Calculated properties

crystal  symmetry  case  theory  result
YSbBr₃  P3̄, #147  -  r2SCAN+rVV10  cell volume per atom 35.0 Å³ per atom
InAlO₃  C2/m, #12  -  DFT-PBEsol  E_f -2.31 eV per atom
K5Tl(CN2)3  P1  (10-2) surface  DFT (r2SCAN)  E_surf 0.23 J m⁻²
Ni₆RuZn  I4₁/amd, #141  (1 0 3) slab  DFT (r2SCAN)  E_surf 2.21 J m⁻²
Ba₂TaSbP₂  Pnma, #62  (1 0 0) slab  r2SCAN+rVV10  E_surf 0.71 J m⁻²
BeB₂O₄  I4̄, #82  -  r2SCANh  computed direct gap Eg^dir 8.90 eV; ρ 3.27 g/cc; ΔE vs. competing phases 63 meV/atom
CuAlF₆  P2₁/c, #14  -  r2SCAN+rVV10  cell volume per atom 10.5 Å³ per atom
Cd2Ga3As3Se2  Imm2  -  r2SCAN+rVV10  cell volume per atom 24.6 Å³ per atom